First-principles data

Within DFT (r2SCAN), ZnV4N3 (P-6m2) is found to have a bulk modulus B of 236 GPa.
Within DD-r2SCANH with spin-orbit coupling, monoclinic InGe$_{2}$P (Cm) is found to have a minimum direct energy gap less the fundamental gap with the dielectric-dependent hybrid DD-r²SCANH of 0.03 eV.
trigonal CaNd$_{3}$Sc$_{4}$Te$_{8}$ (P-3m1) was studied in DFT (r2SCAN), where its width of the energy window where the principal components of Re ε differ in sign equals 0.00 eV, its C* (CIE L*C*h) equals 9, its CIELAB lightness equals 50, its CIELAB a* equals 3, its b* (yellowness/blueness) equals -9 and its lowest principal plasma energy equals 2.11 eV.
Within r2SCAN+rVV10, tetragonal Ag$_{6}$GeO$_{4}$(SO$_{4}$) (I4$_{1}$/amd) is found to have a heat of formation of -0.88 eV/atom.